Computed values

We ran DFT (r2SCAN) on a Cl_Co substitutional defect at the Σ5 (310)[001] symmetric tilt GB in CoSi2 (fluorite) (substituting for Co 0.2 Å from the boundary plane, one solute atom per 0.89 nm²) (remark: not checked against measurements) and found that its solute segregation energy, referenced to a substitutional site in bulk CoSi2 (negative values favour segregation) is -0.39 eV.